Simulation summary

Task: estimate the DFT-r2SCAN result for the Y₂MgNi₂(221) surface (No. 127) (no spin).
Answer: specific surface energy 1.28 J/m2

Task: estimate the r2SCANh result for Sr₁₆Y₇Bi₈NbO₄₈ (No. 1).
Answer: E_f -2.64 eV/atom

Task: estimate the DFT-r2SCAN result for Tm2V3Ge4 (P21/c) (remark: 4f moments left out).
Answer: magnetization M 0.00 μB/atom

Q: What does DFT-r2SCAN give for ZrWMo (No. 74) (remark: 65% if the elements aren't told apart)?
A: The Wulff area fraction of the main facet family is 24.4 %.

Task: estimate the DFT-r2SCAN result for a neutral oxygen vacancy (VO) in Sc₃GaO₆ (No. 1) (O-rich).
Answer: defect formation enthalpy ΔHf 5.47 eV

Task: estimate the DFT-r2SCAN result for Ba₄Cr₂WMoO₁₂ (No. 166).
Answer: B0 164 GPa

Task: estimate the r2SCANh result for Bi₇GaSi₈O₂₈ (No. 5).
Answer: computed Eg^SOC 3.17 eV, ρ 6.34 g/cm3 and energy relative to the most stable decomposition products 69 meV/atom

Q: What does G0W0 with the Bethe-Salpeter equation (from r2SCAN) give for InNbO4 (P2/c)?
A: The lowest zero-momentum exciton energy EX (G0W0/BSE) is 4.55 eV and the computed exciton binding energy Eb accounted for in the optical band gap is 0.63 eV.

Task: estimate the r2SCAN+rVV10 result for Ca₂Mg (No. 62) (no spin).
Answer: ρ 1.65 g/cm3, atomization energy per atom 2.12 eV/atom and DOS at the Fermi level 1.062 per eV per atom

Q: What does band alignment in G0W0 (on r2SCAN's bands) give for the ScSbS₃(001) surface (No. 62)?
A: The G0W0 ionization potential is 6.78 eV and the G0W0 electron affinity of the most stable surface is 4.46 eV.

Q: What does DFT-r2SCAN give for the Cu₁₂VAs₃S₁₆(112̄0) surface (No. 161)?
A: The specific surface energy is 0.45 J/m2.

Q: What does the study of doping limits (r2SCAN+rVV10, against HSE06's band edges) give for BaAs₂Se₄ (No. 14)?
A: The CBM energy minus n-type Fermi-level pinning energy is 0.49 eV, the EF − EV at the p-type doping limit is 0.09 eV and the lower of the two doping limits, each measured into the gap from its band edge is 0.09 eV.